Simulation summary

HSE06 on r²SCAN geometries gives a metal with a share of the trapped electrons at an O vacancy (charge 0) in low-density a-InGaZnO4 model with ρ = 5.53 g·cm⁻³ (remark: such values missed their lab check, which had only other elements; a learned potential made the glass; some sites may ionize in a larger cell; some sites include a lasting rearrangement of the glass) a size of the quadrupole coupling C_Q of ¹¹⁵In (mean over 26 sites where that is In) of 285 MHz, a size of the quadrupole coupling C_Q of ¹¹⁵In (lowest of 26 sites where that is In) of 101 MHz, a size of the quadrupole coupling C_Q of ¹¹⁵In (highest of 26 sites where that is In) of 459 MHz and a scatter (1σ) of the size of the quadrupole coupling C_Q of ¹¹⁵In (over 26 sites where that is In) of 89 MHz.